r²SCAN gives the lead molybdenum oxide PbMo₂O₆ in P4/mmm, tetragonal a maximum local moment m_max of 0.06 μB, a Js of 0.02 T and a magnitude of the spin polarisation of the Fermi-level density of states of 11 %.

GGA-PBE predicts that the sodium copper titanium sulfide NaCu₃TiS₄ in P4̄3m, cubic has a density of 3.57 g/cm3, a signed distance to the hull of all other phases (positive above) of -38 meV/atom and a cohesive energy per atom of 4.06 eV/atom.

r²SCAN gives the lanthanum aluminum germanide La₂AlGe₂ in Cmcm, orthorhombic (remark: the magnetic order is undecided) a maximum local moment m_max of 0.21 μB, a Js of 0.06 T, a magnitude of the spin polarisation of the Fermi-level density of states of 7 % and an energy of the lowest non-ferromagnetic order relative to the ferromagnetic state of 2 meV per magnetic atom.

GGA-PBE predicts that Zr4Tc in I4/m has an E_form of -0.19 eV/atom.